Simulation summary

- MgZnO<sub>2</sub> (space group 26, Pmc2₁) with an Mo concentration of 6.6×10²⁰ cm⁻³ on Mg sites (3.12% of them), ordered alloy, periodic array of neutral dopants, at the undoped r2SCAN lattice, site symmetry 1, no spin-orbit coupling: TASK on r2SCAN geometries (remark: not checked against measurements; another form is close in energy, and other methods may prefer it; dopant states pin the Fermi level, so the carrier count is an estimate) mean energy of the lowest majority-spin Mo d level in the conduction band (above the valence band edge) 4.23 eV, bottom of the lowest majority-spin Mo d level in the conduction band (above the valence band edge) 4.22 eV, top of the lowest majority-spin Mo d level in the conduction band (above the valence band edge) 4.24 eV, filling of the lowest majority-spin Mo d level in the conduction band 34 %, share on Mo of the lowest majority-spin Mo d level in the conduction band 69 %
- ZnO (P63mc) with Mo on 1.39% of the Zn sites (5.9×10²⁰ cm⁻³), periodic array of neutral dopants, at the undoped r2SCAN lattice, site symmetry 3m, no spin-orbit coupling: TASK on r2SCAN geometries (remark: not checked against measurements) mean energy of the lowest majority-spin Mo d level in the conduction band (above the valence band edge) 3.27 eV, bottom of the lowest majority-spin Mo d level in the conduction band (above the valence band edge) 3.22 eV, top of the lowest majority-spin Mo d level in the conduction band (above the valence band edge) 3.33 eV, filling of the lowest majority-spin Mo d level in the conduction band 11 %, share on Mo of the lowest majority-spin Mo d level in the conduction band 58 %